Sr2RuNbO6 (P4/mmm) (+1% biaxial strain in the (001) plane) was studied in MACE-MPA-0 (machine-learned potential), where its energy relative to the unstrained structure equals 2.258 meV per atom and its direction-averaged in-plane stress σ_ip (positive for tension) equals 2.675 GPa.
ordered Hg0.5Zn0.5Te (R3m) (ε_biax = +3% in the (0001) plane) was studied in DFT-PBEsol, where its energy relative to the unstrained structure equals 13.41 meV per atom and its direction-averaged in-plane stress σ_ip (positive for tension) equals 2.265 GPa.
Within non-SCC DFTB (tight binding), beta-quartz silica (-1.5% [1-100] uniaxial strain) is found to have an energy relative to the unstrained structure of 1.113 meV per atom and a σ_uniaxial (tensile > 0) of -1.804 GPa.
ordered GaP0.4As0.2Sb0.4 (Cm) (-3% [001] uniaxial strain) was studied in DFT-PBEsol, where its energy relative to the unstrained structure equals 8.694 meV per atom and its σ_uniaxial (tensile > 0) equals -3.789 GPa.
ordered Ta1.5Nb0.5O5 (Pm) (ε_biax = +2.4% in the (001) plane) was studied in PET-MAD-S 1.6 (machine-learned potential), where its energy relative to the unstrained structure equals 2.233 meV per atom and its direction-averaged in-plane stress σ_ip (positive for tension) equals 0.708 GPa.
lithium tetrachlorogallate (LiGaCl4) (C2/m) (+3% [010] uniaxial strain) was studied in PET-OMat-S+D3(BJ) (machine-learned potential), where its energy relative to the unstrained structure equals 3.393 meV per atom and its σ_uniaxial (tensile > 0) equals 1.675 GPa.
Within GFN1-xTB (tight binding), bismuth monotelluride (BiTe) (P-3m1) (under +1.5% shear between [0001] and [1-100]) is found to have an energy relative to the unstrained structure of 1.338 meV per atom and a shear stress of 0.971 GPa.
Within PET-OMAD-S+D3(BJ) (machine-learned potential), CdPSe3 (R-3) (ε_biax = +1% in the (0001) plane) is found to have an energy relative to the unstrained structure of 1.355 meV per atom and a direction-averaged in-plane stress σ_ip (positive for tension) of 0.960 GPa.
AuTeI (P21/c) (ε_biax = +1.5% in the (010) plane) was studied in DFT (LDA) (remark: doubtful: it includes the strain energy of another functional's geometry), where its energy relative to the unstrained structure equals 4.271 meV per atom.
ordered Hf0.5Ti0.5NbO4 (Cmm2) (ε_biax = +4.5% in the (010) plane) was studied in MACE-MPA-0 (machine-learned potential), where its energy relative to the unstrained structure equals 54.98 meV per atom and its direction-averaged in-plane stress σ_ip (positive for tension) equals 14.27 GPa.
Within PET-OMAD-S (machine-learned potential), ordered Ge1.5Si1.5N4 (Imm2) (+2.25% strain along [100], no Poisson relaxation) is found to have an energy relative to the unstrained structure of 7.840 meV per atom and a σ_uniaxial (tensile > 0) of 11.55 GPa.
the potassium niobium oxide K3NbO8 (I-42m) (ε_biax = +1% in the (110) plane) was studied in PET-OMAD-S (machine-learned potential), where its energy relative to the unstrained structure equals 0.288 meV per atom and its direction-averaged in-plane stress σ_ip (positive for tension) equals 0.314 GPa.
Within PBEsol+D3(BJ), wurtzite GaN (P63mc) (+2.4% biaxial strain in the (10-10) plane) is found to have an energy relative to the unstrained structure of 14.93 meV per atom and a direction-averaged in-plane stress σ_ip (positive for tension) of 8.579 GPa.
the Cu-Al compound Cu3Al (P4/mmm) (-3% [001] uniaxial strain) was studied in EAM (force field), where its energy relative to the unstrained structure equals 2.500 meV per atom and its σ_uniaxial (tensile > 0) equals -2.179 GPa.
zinc-blende indium phosphide (F-43m) (ε_biax = -1.2% in the (110) plane) was studied in DFT (LDA), where its energy relative to the unstrained structure equals 3.046 meV per atom and its direction-averaged in-plane stress σ_ip (positive for tension) equals -1.653 GPa.
Within MEAM (force field), the Co-Cu compound Co5Cu3 (Fmm2) (ε_biax = -0.5% in the (010) plane) is found to have an energy relative to the unstrained structure of 0.564 meV per atom and a direction-averaged in-plane stress σ_ip (positive for tension) of -1.586 GPa.
the potassium silver oxide KAgO (I4/mmm) (under +1.5% shear between [110] and [001]) was studied in DFT-r2SCAN, where its energy relative to the unstrained structure equals 0.145 meV per atom and its shear stress equals 0.131 GPa.
A 2D slab of lead chloride (PbCl2) (in-plane strain: +1.5%, biaxial) was studied in DFT-PBEsol, where its energy relative to the unstrained structure equals 1.240 meV per atom and its mean in-plane stress (σ_xx + σ_yy)/2 (negative in compression) equals 0.309 N/m.
Ti5C2N3 (C2/m) (ε_biax = +1% in the (001) plane) was studied in GFN1-xTB (tight binding), where its energy relative to the unstrained structure equals 2.748 meV per atom and its direction-averaged in-plane stress σ_ip (positive for tension) equals 4.329 GPa.
the Ag-In compound AgIn3 (I4/mmm) (ε_biax = +1% in the (001) plane) was studied in MACE-MPA-0 (machine-learned potential), where its energy relative to the unstrained structure equals 0.558 meV per atom and its direction-averaged in-plane stress σ_ip (positive for tension) equals 0.360 GPa.
Within DFT-PBEsol, zinc-blende aluminum arsenide (ε_biax = -1% in the (111) plane) is found to have an energy relative to the unstrained structure of 2.317 meV per atom and a direction-averaged in-plane stress σ_ip (positive for tension) of -1.624 GPa.
Within MACE-MPA-0 (machine-learned potential), ordered In0.6Ga0.4Sb (R3m) (ε_biax = -1% in the (0001) plane) is found to have an energy relative to the unstrained structure of 1.951 meV per atom and a direction-averaged in-plane stress σ_ip (positive for tension) of -0.940 GPa.
lacunar spinel Mo4AlS8 (F-43m) ((001) biaxial strain, ε_∥ = +1.5%, ε_⊥ = 0) was studied in MACE-MPA-0 (machine-learned potential), where its energy relative to the unstrained structure equals 5.657 meV per atom and its direction-averaged in-plane stress σ_ip (positive for tension) equals 3.205 GPa.
the lead titanium tin oxide Pb3Ti2SnO9 (Cm) (ε_biax = +1.5% in the (001) plane) was studied in MACE-MPA-0 (machine-learned potential), where its energy relative to the unstrained structure equals 3.223 meV per atom and its direction-averaged in-plane stress σ_ip (positive for tension) equals 2.255 GPa.
Within DFT-r2SCAN, tetragonal SrC2 (I4/mmm) (+1.5% uniaxial strain along [110]) is found to have an energy relative to the unstrained structure of 1.214 meV per atom and a σ_uniaxial (tensile > 0) of 1.321 GPa.
the zirconium tungsten oxide ZrWO5 (Pm) (ε_biax = -4.5% in the (100) plane) was studied in PET-MAD-S 1.6 (machine-learned potential), where its energy relative to the unstrained structure equals 40.93 meV per atom and its direction-averaged in-plane stress σ_ip (positive for tension) equals -10.37 GPa.
the rubidium titanium platinum bromide Rb4TiPtBr12 (P-3m1) ((0001) biaxial strain, ε_∥ = +1.6%, ε_⊥ = 0) was studied in CHGNet 0.3.0+D3(BJ) (machine-learned potential), where its energy relative to the unstrained structure equals 1.700 meV per atom and its direction-averaged in-plane stress σ_ip (positive for tension) equals 0.527 GPa.
ordered Sn0.5GeSi1.5N4 (Pm) ((010) biaxial strain, ε_∥ = +2.4%, ε_⊥ = 0) was studied in DFT-PBE, where its energy relative to the unstrained structure equals 16.85 meV per atom and its direction-averaged in-plane stress σ_ip (positive for tension) equals 8.970 GPa.
Within rigid-ion Morse (force field), ordered Sn0.5Ge0.5O2 (Cmmm) (ε_biax = -3% in the (010) plane) is found to have an energy relative to the unstrained structure of 42.76 meV per atom and a direction-averaged in-plane stress σ_ip (positive for tension) of -22.89 GPa.
Within DFT-PBEsol, ordered Cd0.5Hg0.5S0.5Se0.5 (R3m) (-1% [0001] uniaxial strain) is found to have an energy relative to the unstrained structure of 0.574 meV per atom and a σ_uniaxial (tensile > 0) of -0.608 GPa.
Within PET-OMAD-S (machine-learned potential), the cadmium zinc oxide CdZn2O3 (P63mc) (+0.8% [0001] uniaxial strain) is found to have an energy relative to the unstrained structure of 0.336 meV per atom and a σ_uniaxial (tensile > 0) of 1.068 GPa.
Within DFT-PBE, BaVO2S (Pmm2) (+2.25% strain along [010], no Poisson relaxation) (remark: doubtful) is found to have an energy relative to the unstrained structure of 3.231 meV per atom.